DFT results

According to HSE06, Li₁₂MgTa₄O₁₇ (I4/m, tetragonal) has a calculated band gap of 4.3 eV. According to HSE06, La2ZnPtO6 (R-3) has a calculated band gap of 3.5 eV. According to r²SCAN, Ba₆SrO₂(O₂)₅ (Cm, monoclinic) has a calculated band gap of 2.6 eV. According to r²SCAN+rVV10, PbZn₄Sn₃O₁₂ (R3, rhombohedral) has a calculated band gap of 1.3 eV.